## reaction SiF* → F* + Si* on Si-terminated C54-TiSi2(111) precovered with 8.8 Si per nm², surface cell area 1.36 nm²
r²SCAN+rVV10//rev-vdW-DF2 results
remark: not checked against measurements
reaction energy (each species adsorbed separately): 0.17 eV

## SiO2(101) (α-cristobalite, single SiOH: 4.9 nm⁻²), C atom (in a molecule with no bond to the surface; bonded to 3 H and C; one of 6 alike) of intact adsorbed SiH2(NHtBu)2, surface coverage 0.61 nm⁻²
PBEsol ΔSCF on r²SCAN+rVV10 geometries results
remark: not checked against measurements
core-level C 1s binding-energy shift (relative to C bonded to 3 H and C in gaseous SiH2(NHtBu)2): 0.22 eV

## N_O in amorphous In-Ga-Zn-O (In:Ga:Zn = 4:2:3), E_F at CBM, vs. ½N2 and ½O2, original O-site coordination: 1 Zn (1.90 Å) + 2 In (2.05, 2.19 Å)
hybrid DFT (HSE06) results
remark: a learned potential made the glass; not checked against measurements, and a related check on crystals missed; one site in one model; may include the glass's own relaxation
formation energy (charge +1): 4.99 eV
formation energy (charge -1): 3.91 eV

## the gas-phase dissociative ionization e⁻ + OsO2F → OsOF + O⁺ + 2 e⁻
PBE0-D3(BJ)//ωB97X-D3(BJ) results
remark: not checked against measurements
thermochemical threshold energy at 0 K: 19.89 eV